First-principles data

| formula | space group | system | theory | remark | result | experimental value |
|---|---|---|---|---|---|---|
| SnSi3Ge4 | Amm2 | neutral Ge vacancy (next to 4 Si), under -2% of biaxial strain in the (001) plane, 32-atom cell | PBE | - | mean outward shift of the defect site's first shell of neighbours -0.333 Å; largest shift of a host atom 0.414 Å | - |
| rock salt barium sulfide | - | (001) surface plane, slab thickness = 19.3 Å | HSE06@PBE | - | calculated smallest direct gap 2.992 eV | bulk BaS (NaCl structure, Fm-3m): smallest direct gap 3.94 eV (2 K, at X) |
| GaAl<sub>2</sub> | I4/mmm, no. 139 | (001) surface plane, slab thickness = 11.7 Å | LDA | - | calculated band gap 0.00 eV | - |
| ordered NiGe<sub>0.5</sub>Si<sub>0.5</sub> | Pmc2<sub>1</sub>, no. 26 | (010) surface plane, slab thickness = 16.9 Å | PBE | - | work function 4.46 eV | - |
| hexagonal tungsten mononitride | P-6m2, no. 187 | (11-20) surface plane, slab thickness = 9.9 Å | PBEsol | - | calculated band gap 0.00 eV | - |
| CdAs<sub>2</sub>O<sub>6</sub> (cadmium metaarsenate) | P-31m, no. 162 | (11-20) surface plane, slab thickness = 4.9 Å | GLLB-SC | - | calculated band gap 4.74 eV | - |
| TaWSe2Te2 | P3m1 | I substituting for Te (next to 3 W), 25% I | rev-vdW-DF2 | - | lattice constant a 3.490 Å; lattice constant c 13.57 Å; mean distance from the doped site to its 3 nearest neighbours 2.852 Å; change in volume per atom -0.065 % | - |
| ordered W<sub>0.75</sub>Mo<sub>0.25</sub>SeTe<sub>0.75</sub>S<sub>0.25</sub> | Pm, no. 6 | - | PBE+D3(BJ) | doubtful | electron effective mass 0.46 electron masses | - |